With HSE06 ΔSCF, we obtain for an N atom (bonded to 2 Al at 1.88 to 1.90 Å and 2 Ga at 1.95 to 1.98 Å; 1.0 Å into the Al0.25Ga0.75N from the interface at the N face (000-1) of Al0.25Ga0.75N) in a stack of Al2O3/Al0.25Ga0.75N(0001) stack (remark: atoms' shifts narrowly missed their lab check; one small model of the interface; the glass has partly ordered) a N 1s core-electron binding energy shift (ΔCEBE), with the Al0.25Ga0.75N interior average set to zero of -0.10 eV. Calculations on butanal adsorbed on β-Si3N4(0001) with 6.0 F and 6.0 NH per nm² (molecular adsorbate, areal density 0.67 nm⁻²) with rev-vdW-DF2//r²SCAN+rVV10 (remark: not checked against measurements) yield an adsorption energy E_ads (negative = exothermic) of -0.57 eV. Calculations on the reaction Ge-O + H2 → Ge-H + H-O of one molecule with one Ge-O bond in amorphous GeO2 network (one representative site, d(Ge–O) = 1.75 Å, ∠Ge–O–Ge = 132°, attacked Ge bound to 4 O, leaving O to 2 Ge) with PBE0-D3(BJ) on r²SCAN+rVV10 geometries (remark: barely checked against measurements; a learned potential made the glass; probably about 0.2 eV too low, to judge by coupled cluster on molecules; reducing the cations instead may be far more favourable) yield a transition-state energy relative to the gas-phase molecule and pristine glass of 2.03 eV and an energy barrier relative to the most stable pre-reaction complex at the bond of 2.13 eV. With RPBE//rev-vdW-DF2, we obtain for the reaction acac* + HI* → Hacac* + I* on Co(0001) (Hacac: acetylacetone (enol), acac: acetylacetonate) (remark: no saddle, as the path falls straight to the products) an E_max(proposed path) − ΣE(separately adsorbed reactants) of 0.27 eV. With ωB97M-V/C-PCM//B3LYP-D4, we obtain for the aqueous cleavage of the Sn-O bond of Sn(OH)3-OZn(OH)(H2O)2 (a cluster model of an oxide of In, Ga, Zn or Sn, such as IGZO or ITO) by HF (3 further explicit waters, etchant at 1 mol/L, a path on which the metal first binds the new group) (remark: this method missed its lab check; the metal has fewer neighbors than in many solids, so may react far more easily than its film; the metal may hold too few waters; ωB97M-V's barriers on metals are below measured ones; forms with a further bridge, which can be much lower, were left out) a free energy of activation ΔG_act (25 °C, max. rise from reactants or any prior minimum) of 70.5 kJ/mol and a decadic logarithm of the Eyring–Polanyi rate per bond in s⁻¹ at 25 °C with etchant at 1 mol dm⁻³ of 0.4. With r²SCAN + T-matrix and Boltzmann transport, we obtain for a La_Ga center in zinc indium gallium oxide ZnInGaO4 [R3m, rhombohedral] (ordered structure, neutral charge state, defect concentration 1×10²⁰ cm⁻³) (remark: this method missed its lab check; the real, disordered material conducts heat much less well) a lattice thermal conductivity perpendicular to the c axis at 300 K of 19.6 W m⁻¹ K⁻¹ and a c-axis lattice thermal conductivity κL at 300 K of 15.6 W m⁻¹ K⁻¹. With r²SCAN on r²SCAN+rVV10 geometries, we obtain for a C atom (in C6H19N2Si, which has no bond to the surface; bonded to 3 H and N; C-N 1.49 Å; one of 3 alike) of reacted SiMe2(NMe2)2 (turned into C6H19N2Si (with H from the slab, with no bond to the surface)) on Ru(0001), with a full layer of H in fcc hollows (coverage 0.99 per nm²) (remark: other products may be lower) a Bader charge on C in the ground state of 0.25 e and an initial-state C 1s CLS range over like atoms (max − min) of 0.25 eV. With HSE06, we obtain for Nb on W's site in WO3 [P21/c] (remark: less sure for a partly filled d or f shell; the host's gap is unsure) a transition level ε(3+/2+) measured from the VBM of 0.48 eV and a transition level ε(3+/2+) measured down from the CBM of 2.64 eV.